Simulation summary

| Formula | Space group | System | Method | Remark | Result |
|---|---|---|---|---|---|
| PdTa2O6 | Cmmm | - | SevenNet-0 (machine-learned potential) | - | relative energy E_rel (reference: P42/mnm ordering) 54.84 meV per atom |
| InSbTe₃ | Cmc2₁ | - | r2SCAN+D3(BJ) | - | formation energy -0.26 eV atom⁻¹ |
| Te₂As₂Se | R-3m | - | rev-vdW-DF2 | doubtful: the gap is so narrow that the bands may be inverted | orientationally averaged effective hole mass (harmonic average) 0.172 m_e |
| URhGa₅ | P4/mmm | - | DFT-LDA | doubtful: the average over energy may be far from the value at the Fermi level itself, and can even change the other way | N(E) within ~0.2 eV of E_F 0.614 states/eV per atom |
| 1T-NbS₂ | - | -1.2% uniaxial strain along [1-100] | OFR2 | - | N(E) within ~0.2 eV of E_F 0.597 states/eV per atom; average v_F 4.451 10⁵ m/s |
| SbGaF₆ | R-3 | - | B1WC | - | calculated bandgap 5.16 eV |
| Na₂Li₂TiS₂O₂ | C2/m | - | SCAN | - | electron effective mass 2.29 m_e |
| Ni4Co2AuIn3 | Pm | - | GGA-PBEsol | - | calculated bandgap 0.00 eV |